beta-MnO$_2$ in P4$_2$/mnm, gap: G0W0, wavelength: 365, period: 100, width: 30, height: 150 | Meep, on r2SCAN+U with the gap of VASP's G₀W₀@r2SCAN | WGP ER (λ = 365 nm) 33.8 dB | WGP transmittance at 365 nm 63 %